| Formula | Case | Method | TS bond length of the new C-Si bond [Å] | d<sub>TS</sub>(H-H) for the new bond [Å] | TS bond length of the scissile C-H bond [Å] | TS bond length of the scissile Si-H bond [Å] | Saddle-point imaginary-mode frequency (lower bound) [cm-1] |
|---|---|---|---|---|---|---|---|
| hydrogen-covered (11-20) surface of 4H-SiC | reaction CH4(g) + H* → CH3* + H2(g) (exchange with a surface group; the two bonds swap partners) at a surface Si atom, 1.07 nm² cell | r2SCAN+rVV10 | 2.26 | 0.98 | 1.47 | 1.70 | 1348 |